Computed values

amorphous SiO2 with a surface concentration of 1.4 free –OH sites/nm², etch step (*O)3SiF + HF(g) + HF(g) → (*O)2SiF2 + *OH + HF(g) (HF breaking the Si-O back bond, with a second HF as the proton's relay), at the Si that starts bonded to F at 1.58, O at 1.63, O at 1.63 and O at 1.65 Å, whose 1.65 Å bond breaks, 1.45 nm² cell by HSE06-D3(BJ)//r2SCAN+rVV10 with a ωB97M-V cluster correction (remark: r2SCAN+rVV10 missed its lab check on barriers; a lower adsorbed state, with the proton already passed, may exist; a lower path may exist; one patch of a glass that a learned potential made; one site of one small amorphous model; other bonds change too; the surface is metastable, as it has a lower form) -> intrinsic activation barrier (referenced to the adsorbed reactants) 1.23 eV, overall energy barrier (largest increase from any state to a subsequent one, including desorption) 1.23 eV
clean Si(100) surface in the p(2×2) buckled-dimer reconstruction, etch step (*Si)2(*SiCl)SiCl → the surface without it + SiCl2(g) (SiCl2 leaving, with its neighbour's Cl; once the site has reacted with 1 Cl2), 1.18 nm² cell by HSE06-D3(BJ)//r2SCAN+rVV10 (remark: r2SCAN+rVV10 missed its lab check on barriers; for the first to leave a perfect terrace; it's only for a move to another site; the saddle may be that of another motion) -> kinetic barrier 3.83 eV, reverse barrier from the adsorbed products 0.89 eV, overall barrier including desorption (largest rise from any state to a later one) 5.75 eV
β-Si3N4(0001) surface with OH and NH densities of 6.0 and 6.0 nm⁻², respectively, reaction O-H* + HfCp2Me2 → O-Hf(C5H5)2Me* + CH4 (HfCp2Me2 = bis(cyclopentadienyl)dimethylhafnium), 1.50 nm² cell by optB88-vdW//r2SCAN+rVV10 (remark: r2SCAN+rVV10 missed its lab check on barriers; the slab has a lower form) -> ΔE‡ (from the adsorbed state) 0.39 eV, transition-state energy relative to the separated reactants -0.41 eV